trigonal HgInTeI (P3m1), -1.6% (0001) biaxial strain by DFT (LDA) → directionally averaged hole effective mass (harmonic mean) 0.265 m0, energy difference ΔE with respect to the unstrained lattice 2.575 meV per atom, mean in-plane stress σ_∥ (positive = tensile) -0.755 GPa
Li6PSe5Cl (F-43m) by DFT-r2SCAN (remark: doubtful) → directionally averaged hole effective mass (harmonic mean) 2.082 m0
cubic monocalcium silicate perovskite, (001) biaxial strain, ε_∥ = -2.25%, ε_⊥ = 0 by TPSS → directionally averaged hole effective mass (harmonic mean) 0.875 m0
SnZnSSe (P3m1), +2% biaxial strain in the (0001) plane by TASK → directionally averaged hole effective mass (harmonic mean) 0.511 m0
La2GeBr2 (P-3m1), +2.25% shear strain between [1-100] and [11-20] by rev-vdW-DF2 (remark: doubtful: the gap is so narrow that the bands may be inverted) → directionally averaged hole effective mass (harmonic mean) 0.896 m0
In4Al3P4As3 (R3m), at 1.5 GPa by DFT-PBEsol → directionally averaged hole effective mass (harmonic mean) 0.226 m0
monoclinic CH₃Br (P2₁/c) by HSE06+D3(BJ) (remark: doubtful) → directionally averaged hole effective mass (harmonic mean) 2.976 m0
trigonal Y₂STeH₂ (P-3m1) by DFT-r2SCAN → directionally averaged hole effective mass (harmonic mean) 0.426 m0
trigonal Ca₃Mg₂Cu₂P₄ (P-3m1) by EV93 → directionally averaged hole effective mass (harmonic mean) 0.231 m0, median photon energy hν for optical transitions 3.724 eV
Li4Ge2S5O (Cm) by DFT-PBEsol → directionally averaged hole effective mass (harmonic mean) 0.885 m0
cubic Mg₂GeS₄ (Fd-3m) by DFT-r2SCAN (remark: doubtful) → directionally averaged hole effective mass (harmonic mean) 0.410 m0
orthorhombic WMo₃S₆Se₂ (Imm2), pressure: 0.5 GPa by r2SCAN+rVV10 → directionally averaged hole effective mass (harmonic mean) 0.754 m0